Formula, Symmetry, System, Functional, Result
Ag2CO3 (disilver carbonate), P2_1/m, "+2% uniaxial strain along [001], other dimensions held", HSE, theoretical minimum vertical band gap 2.868 eV
Cr4ZrSe8, P-3m1, +1.5% biaxial strain in the (0001) plane, GGA-PBEsol, unit cell dimension a 7.202 Å; cell parameter along the c axis 5.727 Å; theoretical density 6.010 g cm⁻³; average distance from each atom to its closest neighbor 2.524 Å; minimum first-shell distance around Zr 2.683 Å; longest Zr–X distance (X = first-shell neighbor) 2.864 Å